At the r2SCAN+rVV10 level, an O atom (in ClMoO2; bonded to Mo, and to W of the surface) of reacted MoO2Cl2 (split into ClMoO2 (on W) and Cl (on W)) on p(2×1)-O/W(110) (0.5 ML, threefold hollow) (θ = 0.88 nm⁻²) (remark: other products may be lower) shows a bond length O-Mo of 1.72 Å, a bond length O-W (to the surface) of 2.23 Å and a height above the adsorbate-free surface's top heavy atom of 1.2 Å.

At the r2SCAN+rVV10 level, an O atom (bonded to Mo) of intact adsorbed MoO2Cl2 on clean wurtzite ZnO(10-10) (θ = 0.75 nm⁻²) (remark: partly dissociated, with a bond stretched by over 18%; at best metastable, as a reacted form is lower) shows a bond length O-Mo of 1.67 Å and a height above the adsorbate-free surface's top heavy atom of 2.8 Å.